At the r²SCAN level, ScAgAuGa (F-43m) shows a D(E_F) with spin-orbit interaction of 0.36 per eV per atom.